First-principles data

According to r2SCAN, double perovskite Ba2MgMoO6 has a magnetic moment per atom of 0.0 Bohr magnetons per atom.